First-principles data

| Formula | System | Functional | Remark | Et − EV (0/-2, o-HfO2) [eV] | (0/-2) transition level below the conduction band minimum of orthorhombic HfO2 [eV] | Defect level (0/-2) above EV of a-SiO2 [eV] | (0/-2) charge transition level below the CBM of amorphous SiO2 [eV] |
|---|---|---|---|---|---|---|---|
| oxygen interstitial near the interface between orthorhombic HfO2(100) and amorphous SiO2 | depth of 1.2 Å in amorphous SiO2 from interface 1, 2 O neighbor(s) in charge state +2, 1 Hf and 1 Si neighbor(s) in charge state -2 | DFT-HSE06 | one site in one model; not converged with the cell's size; this method missed its lab check | 2.49 | 3.54 | 3.03 | 4.44 |